SrCa3Ge6 (space group Pm); PET-OMat-S (machine-learned potential); formation enthalpy -0.33 eV atom⁻¹
UIn (space group P4/mmm, no. 123); PET-OMat-S (machine-learned potential); formation enthalpy 0.13 eV atom⁻¹
cubic BaPbO3 (space group Pm-3m); WC (remark: doubtful: it includes the strain energy of another functional's geometry); formation enthalpy -1.70 eV atom⁻¹
HfTi3MoSe10 (space group P3m1, no. 156); r2SCAN+rVV10 (remark: doubtful: it includes the strain energy of another functional's geometry); formation enthalpy -1.16 eV atom⁻¹
barium zirconium selenide (space group I4/mcm, no. 140); PET-MAD-S 1.6 (machine-learned potential); formation enthalpy -1.93 eV atom⁻¹
Au4CuIn (space group F-43m, no. 216); MS-PBEl (remark: doubtful: it includes the strain energy of another functional's geometry); formation enthalpy 0.08 eV atom⁻¹
ordered Ta0.5Nb0.5Au4 (space group P4/m, no. 83); DFT-PBEsol; formation enthalpy -0.04 eV atom⁻¹
Mg4Zn2STe5 (space group P3m1, no. 156); PET-MAD-S 1.6 (machine-learned potential); formation enthalpy -0.78 eV atom⁻¹